Computed values

compound  space group  system  method  remark  result
LiFePb₂O₆  No. 146  neutral Li on the Pb site (Li_{Pb}) (site 1 of 2), 40-atom simulation cell  HSE06  doubtful: the cells may be in different spin or electronic states, so their differences needn't come from the stated change  DOS near E_F (about ±0.4 eV) 0.100 states/eV per atom; spin polarization near the Fermi level -40.55 %; total spin magnetic moment of the cell 7.607 μ_B; highest spin moment of any atom 1.850 μ_B
Sr2Pd4P3  I-4m2  Te substituting for P (4-fold site), 1 in 15  WC  -  DOS near E_F (about ±0.4 eV) 0.411 states/eV per atom
InGa₂TeSe₂  No. 8  sheet, number of layers: 1  HSE06+D3(BJ)  -  calculated band gap 2.04 eV
2H-SiC  No. 186  Cu-for-Si substitution (Cu_{Si}), sublattice concentration 1/36  r2SCAN+D3(BJ)  -  highest spin moment of any atom 0.622 μ_B
TiOCl  No. 59  -  r2SCAN+D3(BJ)  -  DOS near E_F (about ±0.2 eV) 0.513 states/eV per atom
Mg2RhAl3  R-3m  Au substituting for Rh, 1 in 4  PBEsol+DMFT  -  maximum dynamically screened moment of a d shell in the paramagnetic state 0.000 μ_B; instantaneous d-shell moment (maximum over sites) 1.044 μ_B
Pd₄Se₇S  No. 156  -  rMS-RPBEl  -  DOS near E_F (about ±0.4 eV) 0.365 states/eV per atom
Ti  No. 166  (112̄0) surface, 5.8-Å-thick slab  r2SCAN  -  DOS near E_F (about ±0.2 eV) 1.075 states/eV per atom
CoAgCu₃  No. 107  neutral Cu-site vacancy (V_{Cu}) (next to 4 Ag, 4 Co and 4 Cu), pure-element reservoirs, 25-atom supercell  PBEsol  -  E_form 1.29 eV
Sr₅S₄Se  No. 12  (100) surface, 18.4-Å-thick slab  PBEsol  -  ionisation energy 3.48 eV
Na₅Co₂S₄Br  No. 44  Te-for-S substitution (Te_{S}), sublattice concentration 1/12  r2SCAN  -  a-axis lattice constant 9.197 Å; b 9.177 Å; length of lattice vector c 6.264 Å; doped-site bond distance d_avg, averaged over the 2 nearest neighbours 2.593 Å; relative change in volume per atom 3.068 %
PdNiTe  No. 62  (010) surface, 9.4-Å-thick slab  HSE06  -  calculated band gap 0.00 eV